Q: What does DFT (r2SCAN) give for TlAcSe2 (space group P63/mmc) (remark: without LO-TO splitting)?
A: The highest Γ-point phonon frequency is 169 cm-1.

Task: estimate the hybrid DFT (HSE06) result for ZrHg3Te2Br6 (space group P-3m1).
Answer: calculated min. direct gap 3.31 eV

Q: What does r²SCAN+rVV10 give for hydrogen iodide (space group P-4)?
A: The crystallographic density D_x is 3.74 g/cm3 and the energy of cohesion is 1.87 eV per atom.
When HI (phase not stated) is measured, the density is 3.58 g/cm³ (corrected to 0 K).

Task: estimate the DFT (r2SCAN) result for titania (space group Fd-3m).
Answer: heat of formation -3.13 eV per atom
Measurements on TiO2 (TiO2 type) find a formation enthalpy of -945 kJ/mol.

Task: estimate the DFT (r2SCAN) result for Ir2LuGe2 (space group I4/mmm).
Answer: integrated solar absorptance A_sol of an optically flat surface 48 %, plasmonic quality factor −ε_1/ε_2 at 633 nm 0.00, optical reflectance for 633 nm light 50 %, visible light transmittance of a film 10 nm thick 32 %, reflectance difference between polarizations at 633 nm 7 points and intermediate-to-maximum principal plasma frequency ratio 0.67

Task: estimate the hybrid DFT (HSE06) result for MoSi2As2 (space group R3m) (no spin).
Answer: V/N 19.3 Å3/atom

Q: What does DFT (r2SCAN) give for Pd3K2O4 (space group Fmmm)?
A: The calculated bandgap energy is 1.16 eV.

Q: What does HSE06, of the electrons alone, at long wavelengths give for ZrB2O4F2 (space group Fmm2)?
A: The optical anisotropy Δn is 0.247 and the refractive index (RI) is 1.623.